Computed values

Crystal; Space group; System; Functional; Remark; Conduction-band effective mass [m_0]
CsLiSnN2; P-4m2, No. 115; -0.5% biaxial strain in the (001) plane; PBEsol; -; 0.21
Zn7S4Se3; R3m, No. 160; -; PW91; -; 0.14
InY2AlN4; P3m1; +1% biaxial strain in the (0001) plane; LDA; -; 0.17
SrAl2ZrO6; I-42m, No. 121; -; PBE+U; -; 1.29
KLa2TaO6; P4mm; -; PBE; -; 0.46
Ga2AlAs3; P6_3mc, No. 186; -; PBE; -; 0.04
Sc2MgO4; R3m; -; r2SCAN; -; 0.80
MgZnAl4O8; F-43m, No. 216; -; PBE+D3; -; 0.35
CdHgZn3Te5; Cm, No. 8; +3% uniaxial strain along [001]; PBE+D4; -; 0.04
Zn2SSe; P-4m2; -1.5% biaxial strain in the (110) plane; PBE+D3(BJ); -; 0.14
NaSnP; P63mc; +2% biaxial strain in the (10-10) plane; PBE; -; 0.28
Li4Hf2SiGeO10; P-4m2, No. 115; -; PBE; -; 0.72
InGaSSe; -; 2D sheet; PBEsol; -; 0.21
Pb3SnTi2O9; Cm; +1% uniaxial strain along [010]; BLYP; doubtful: the cell may not be fully relaxed; 1.25
Ta3NbO10; Pmm2, No. 25; +4.5% uniaxial strain along [001], other dimensions held; r2SCAN; -; 0.72
Ge4SSe2Te; Pm, No. 6; -; LDA; doubtful; 0.21
Pb2ZrSnO6; Pmm2, No. 25; +1.5% uniaxial strain along [100]; r2SCAN; -; 0.35
Mg2ZnO3; Immm, No. 71; +4.5% biaxial strain in the (001) plane; PBE; -; 0.27
half-Heusler HfPtGe; -; -; LDA+SOC; -; 0.21
α-zinc phosphide; P4_2/nmc, No. 137; -0.8% uniaxial strain along [100]; PBE; doubtful: the gap is so narrow that the bands may be inverted; 0.15
B3P2As; I-4m2; -1% uniaxial strain along [100]; LDA; doubtful; 0.33
potassium sodium niobate; R3m, No. 160; -; PBE; doubtful; 0.85
SnSi5C6; P3m1, No. 156; -; PBE; -; 0.42
SrBrI; -; sheet; PBEsol; -; 0.66